Simulation summary

At the HSE06 level, NiPtO4 [No. 164] (3:3 superlattice) (remark: doubtful: it includes the strain energy of another functional's geometry) shows an enthalpy of formation of -0.45 eV per atom.
According to HSE06, CdHgZn4Se2Te4 [No. 21] (1:1 superlattice) has an enthalpy of formation of -0.45 eV per atom.
According to r²SCAN, Cs2Al2BiAsH2 [P3m1] (2 + 2 superlattice) has an enthalpy of formation of -0.44 eV per atom.
According to r²SCAN, ScTiGe [No. 129] has an enthalpy of formation of -0.80 eV per atom.
At the GGA-PBEsol level, HfZrNi2Cu2Al2 [P-3m1] (2 + 2 superlattice) shows an enthalpy of formation of -0.51 eV per atom.
According to GGA-PBEsol, Rh10SnPb [No. 65] (2:2 superlattice) has an enthalpy of formation of -0.04 eV per atom.
At the r²SCAN level, TlKCdO2 [No. 107] shows an enthalpy of formation of -0.92 eV per atom.
According to r²SCAN, LaCuAuGe2 [I-4m2] has an enthalpy of formation of -0.62 eV per atom.
According to PET-OMat-S (machine-learned potential), Mn2AlGa [P4/mmm] has an enthalpy of formation of -0.23 eV per atom.
At the MACE-MPA-0 (machine-learned potential) level, Sc6Ru4FeCo [No. 123] (1:1 superlattice) shows an enthalpy of formation of -0.43 eV per atom.
According to WC, NaCaSb [F-43m] has an enthalpy of formation of -0.77 eV per atom.
According to LDA, TaFeNi2 [No. 123] has an enthalpy of formation of -0.32 eV per atom.